Computed values

InSr$_2$LiGe$_2$ (Pnma, no. 62); DFT-r2SCAN; n(In 5s) per atom summed over filled states 1.2; mean energy of the filled indium 5s states measured from the Fermi level -6.19 eV; n(In 5p) per atom summed over filled states 2.2; mean energy of the filled indium 5p states measured from the Fermi level -3.38 eV; n(Ge 4s) per atom summed over filled states 1.6; mean energy of the filled germanium 4s states measured from the Fermi level -8.25 eV
WTa$_2$Se$_6$ (C2/m, no. 12); r2SCAN+rVV10; absorption cross section per unit volume of a small sphere in water from 400 to 700 nm 12 μm²/μm³; absorption cross section per unit volume of a small sphere in water from 700 to 1350 nm 5.6 μm²/μm³